First-principles data

| compound | symmetry | system | theory | remark | result | experimental value |
|---|---|---|---|---|---|---|
| Al$_{4}$Ga$_{3}$La | P4/mmm, tetragonal | - | PET-OMat-S (machine-learned potential) | - | bulk modulus 68 GPa | - |
| IrPtSi | F$\bar{4}$3m, cubic | - | DFT (LDA) | without LO-TO splitting | ω$_{max}$(Γ) 375 1/cm | - |
| BaMgN$_{4}$ | C2, monoclinic | - | MS-PBEl | - | volume per atom 16 Å^3/atom | - |
| wurtzite ZnSe | P63mc | -1% biaxial strain in the (11-20) plane | GW (G0W0 from HSE06) | - | computed energy gap 3.0 eV | unstrained ZnSe (wurtzite, P63mc): band gap 2.8 eV |
| Al$_{2}$As$_{3}$Ga$_{4}$P$_{3}$ | P$\bar{4}$m2, tetragonal | - | rVV10 | doubtful: it includes the strain energy of another functional's geometry | heat of formation -0.4 eV/atom | - |
| CdBi2HfO6 | R3 | - | DFT-r2SCAN | - | crystallographic density D$_{x}$ 9.078 g/cm³; ⟨d$_{NN}$⟩ 2.141 angstrom; cell length a 5.886 angstrom; length of lattice vector c 14.72 angstrom; average Cd-site bond length (6 nearest neighbors) 2.329 angstrom | - |
| AgPbS$_{2}$SeY | Cmcm, orthorhombic | - | DFT-r2SCAN | without LO-TO splitting | ω$_{max}$(Γ) 271 1/cm | - |
| Cu$_{2}$MgSe$_{2}$ | P$\bar{3}$m1, trigonal | - | DFT-PBEsol | - | C$_{13}$ 50.62 GPa; C$_{33}$ 133.2 GPa; C$_{44}$ 34.69 GPa; polycrystalline Poisson's ratio ν (Hill average) 0.319; aggregate compressional wave velocity V$_{P}$ 4.521 km s⁻¹; speed of sound (shear waves, polycrystal) 2.333 km s⁻¹ | - |
| LuO$_{6}$Sr$_{2}$W | C2/m, monoclinic | - | DFT-PBEsol | - | near-Fermi-level density of states (DOS, window half-width ≈ 0.2 eV) 0.332 states/eV per atom | - |
| Cl$_{4}$SeW | P$\bar{1}$, triclinic | - | r2SCAN+D3(BJ) | - | volume per atom 27 Å^3/atom | - |
| Ti2MoB6 | P6/mmm | - | DFT-r2SCAN | - | near-Fermi-level density of states (DOS, window half-width ≈ 0.2 eV) 0.329 states/eV per atom | - |
| CuYZn$_{5}$ | P4/mmm, tetragonal | - | PET-OMat-S (machine-learned potential) | - | VRH shear modulus G 32.08 GPa; Hill-averaged Young's modulus 83.39 GPa; C$_{11}$ 111.2 GPa; C$_{12}$ 36.85 GPa; C$_{13}$ 57.33 GPa; C$_{33}$ 100.4 GPa | - |
| Co$_{3}$Nb$_{2}$O$_{8}$ | P$\bar{1}$, triclinic | - | DFT-PBEsol | - | heat of formation -1.8 eV/atom | - |
| In$_{10}$NP | P2/m, monoclinic | - | DFT-r2SCAN | - | bulk modulus 45 GPa | - |
| Co$_{2}$P$_{2}$Zr | P$\bar{3}$m1, trigonal | - | DFT-HSE06 | - | volume per atom 14 Å^3/atom | - |
| BS$_{3}$Sc | C2/m, monoclinic | - | PET-OMAD-S (machine-learned potential) | - | volume per atom 16 Å^3/atom | - |